First-principles data

At the Stillinger-Weber (force field) level, CdHgZn2S4 (P3m1) shows a Voigt–Reuss–Hill shear modulus of 32.60 GPa, an aggregate Young's modulus Y (VRH) of 86.45 GPa, a C11 of 133.8 GPa, a C12 of 59.46 GPa, a C13 of 56.36 GPa and a C33 of 132.2 GPa. At the r²SCAN level, F_i^{0} in silver subfluoride (Ag2F) (27-atom host supercell) shows an electronic DOS in a window of about ±0.4 eV centered on the Fermi energy of 0.106 states/eV per atom. According to GGA-PBE, the (110) surface of rock-salt HfN (Fm-3m) (11.3 Å film) has a mean nearest-neighbour distance of 2.208 Å, a distance between the top and bottom atomic planes of the slab of 9.477 Å and a shortest nearest-neighbor distance of 2.151 Å. At the DFT-LDA level, a free-standing 2D crystal of BiSbTe3 (R3m) (1-layer-thick film) shows an ionization potential of 5.3 eV. According to MACE-MPA-0 (machine-learned potential), the (111) surface of delta-TiH2 (Fm-3m) (7.7 Å thick) has a γ_surf of 1.4 J/m^2. According to DFT-LDA, V_Ga^{0} in a sheet of GaSe (32-atom host supercell) (remark: doubtful) has a WF of 5.6 eV. At the GGA-PBEsol level, the (010) surface of Ni3Te2 (P21/m) (3.7 Å film) shows a mean nearest-neighbour distance of 2.372 Å, a distance between the top and bottom atomic planes of the slab of 2.916 Å and a shortest nearest-neighbor distance of 2.260 Å. According to MACE-MPA-0 (machine-learned potential), KMgAs (P63mc) has a volume per atom of 33 A^3/atom. At the GGA-PBEsol level, Ba3Sr2CdO6 (Pmmm) (remark: doubtful) shows a formation energy per atom of -2.4 eV per atom. At the GGA-PBE level, Zn_Sn^{0} in stannite Cu2ZnSnS4 (32-atom host supercell) shows an average nearest-neighbor outward relaxation at the defect site of -0.108 Å and a maximum host-atom displacement of 0.111 Å. At the PBE+D3(BJ) level, VS2 (P-3m1) shows a lattice parameter along the a axis of 3.140 Å, a unit-cell parameter c of 5.607 Å, a mass per unit volume of 3.990 g/cm3, a mean nearest-neighbour distance of 2.332 Å and a mean spacing of neighbouring layers of 5.607 Å. In experiments on it, a = 3.29, c = 5.66 Å (octahedral, metal-rich sample). According to HSE06+D3(BJ), the (110) surface of zinc-blende InSb (9.2 Å thick) has an ionization potential of 4.9 eV. In the lab, the (110) surface of InSb (F-43m) shows an ionisation energy of 4.77 eV (single crystal, (110) face, 300 K, p-type, 5e14 cm-3, photoelectric emission). At the GGA-PBEsol level, Al_Fe in FeCo3Ni3Ge (P4mm) (1 of 4 replaced) shows an electronic DOS in a window of about ±0.4 eV centered on the Fermi energy of 1.036 states/eV per atom, a spin polarization around the Fermi energy of -32.83 %, a net spin magnetic moment per cell of 26.33 μB and a highest spin magnetic moment among all atomic sites of 2.516 μB. According to GGA-PBE, SnGe5 (C2/m) has a closest contact distance among atoms other than hydrogen of 2.483 Å. According to DFT-LDA, the (100) surface of C54 TiGe2 (6.2 Å thick) (remark: doubtful: it includes the strain energy of another functional's geometry) has a γ_surf of 1.9 J/m^2. At the r²SCAN level, Zr2Si3Ge5 (I-4m2) shows a volume per atom of 24 A^3/atom.